Simulation summary

* ScPt6Cd (P4/mmm), on the lattice of ScPt6Zn: DFT (r2SCAN) elastic constant C33 355.3 GPa, elastic constant C44 126.2 GPa, Poisson's ratio (Hill average) 0.336, longitudinal speed of sound in a polycrystal 4.666 km/s, transverse speed of sound in a polycrystal 2.318 km/s, elastic Debye temperature 312.3 K
* C6H8Cl2N2Ni (P2/c), at 3 GPa: r2SCAN+rVV10 volume 9.5 Å³/atom
* MnHg3Se4 (P-43m): DFT (PBEsol) bulk modulus 53 GPa
* TlKIn2O2 (Cm), at 2 GPa: PET-MAD-S 1.6 (machine-learned potential) volume 21.0 Å³/atom
* CsKMg2BiSb (Aem2): evGW0@PBEsol calculated band gap 1.01 eV
* Rb4ZrTiBi4 (I222): hybrid DFT (HSE06) elastic Debye temperature 103.6 K
* UPt2Ge2 (I4/mmm): DFT (PBEsol) net magnetic moment 0.00 μB/atom
* FeV3P4 (Pm): PET-OMat-S (machine-learned potential) shear modulus (Hill average) 109.1 GPa, Young's modulus (Hill average) 266.8 GPa, Poisson's ratio (Hill average) 0.223, longitudinal speed of sound in a polycrystal 7.586 km/s, transverse speed of sound in a polycrystal 4.531 km/s, elastic Debye temperature 635.1 K
* CoCu (P-6m2), at 2 GPa: DFT (PBEsol) density of states within about 0.2 eV of the Fermi level 1.061 states/eV per atom, mean Fermi velocity 3.006 10⁵ m/s, spin polarisation near the Fermi level -67.28 %, largest spin moment on one atom 1.524 μB, enthalpy relative to the P3m1 structure 96.94 meV/atom
* Cd3In2Al (Cmmm), -3.6% biaxial strain in the (001) plane: DFT (r2SCAN) volume 22.5 Å³/atom
* Cs2NaNF6 (Fm-3m): DFT (r2SCAN) volume 15.7 Å³/atom
* LaCuPb (P63mc), +1.5% biaxial strain in the (10-10) plane: vdW-DF-cx density of states within about 0.2 eV of the Fermi level 0.238 states/eV per atom
* Ag7Ge (Fm-3m): N12-SX density of states within about 0.2 eV of the Fermi level 0.310 states/eV per atom
* MoPd3Te2Se6 (P1): DFT (r2SCAN) density of states within about 0.4 eV of the Fermi level 0.497 states/eV per atom
* Ba2YAgO4 (P4/mmm): hybrid DFT (HSE06) calculated smallest direct gap 3.305 eV
* MnNi2Co3 (C2/m): DFT (PBEsol) formation energy 0.06 eV/atom
* Fe4Co4PtNi (Amm2), at 5 GPa: PET-OMat-S (machine-learned potential) volume 10.6 Å³/atom
* S (I4/mmm), at 2 GPa: r2SCAN+rVV10 density of states within about 0.2 eV of the Fermi level 0.297 states/eV per atom, mean Fermi velocity 9.572 10⁵ m/s
* SiGe (P-6m2), +1.5% biaxial strain in the (10-10) plane: DFT (r2SCAN) hole mass (harmonic mean over directions) 0.178 m_e, energy relative to the unstrained cell 5.623 meV/atom, mean in-plane stress, positive in tension 2.856 GPa
* NaLiBeGeSe4 (I-4), -0.5% uniaxial strain along [001]: hybrid DFT (HSE06) calculated smallest direct gap 3.453 eV, hole mass (harmonic mean over directions) 0.615 m_e, energy relative to the unstrained cell 0.035 meV/atom, uniaxial stress, positive in tension -0.081 GPa
* Li4NCl (R-3m), -1.5% biaxial strain in the (10-10) plane: DFT (PBEsol) (remark: without LO-TO splitting) highest zone-center phonon frequency 640 cm-1
* Mo10CuAgAl4 (I-42m): DFT (r2SCAN) volume 15.3 Å³/atom
* WMo3VC5 (Amm2): DFT (r2SCAN) formation energy -0.20 eV/atom
* Y4SeO2 (R-3m): DFT (PBEsol) density of states within about 0.2 eV of the Fermi level 0.545 states/eV per atom